DFT results

Formula; Symmetry; Case; Method; Remark; Result
non-crystalline In–Ga–Zn oxide with [In]:[Ga]:[Zn] = 1:1:2; -; O atom (bonded to 1 Ga and 3 Zn at 1.85 to 2.24 Å), sample 6, generated by quenching, no defect introduced; HSE06 on r2SCAN geometries; "such values missed their lab check; a learned potential made the glass"; oxygen-17 quadrupolar coupling C_Q -2.91 MHz
ZrO₂ + 6.25 at.% Ce (cation basis), orthorhombic Pbca, antipolar; -; Zr₃₀Ce₂O₆₄ SQS supercell, one configuration, matched to the polar phase's (111) plane at +3% biaxial strain, own lowest-energy orientation; DFT-LDA; not checked against measurements; "shortest axis of the pseudocubic unit cell 5.095 angstrom; pseudocubic lattice parameter b_pc, with a_pc ≤ b_pc ≤ c_pc 5.109 angstrom; longest pseudocubic lattice parameter 5.283 angstrom"
beta-Ga₂O₃; C2/m; erbium on the gallium site (ErGa), oct. Ga site, charge state 0; PBEsol (partly with r2SCAN force constants) + T-matrix; not checked against measurements; phonon-scattering resonance frequency f_res 1.9 THz
InGaZnO₄ quenched into the amorphous state at 270 K ps⁻¹; -; "O atom (bonded to 1 In, 2 Ga and 1 Zn; 3.01 Å from the defect) at an O vacancy holding one H (charge -1; as H on metal; the missing O was bonded to 2 In and 1 Ga; nearest metals In at 1.8 Å, Ga at 2.1 Å, In at 2.4 Å, In at 3.5 Å and Ga at 3.5 Å)"; HSE06 on r2SCAN geometries; "such values missed their lab check; a learned potential made the glass; it may ionize in a larger cell; metals trap two of the electrons, and in HSE06 such forms are almost never as stable as charge +1; the sign means little, as η is near 1"; oxygen-17 quadrupolar coupling C_Q -1.15 MHz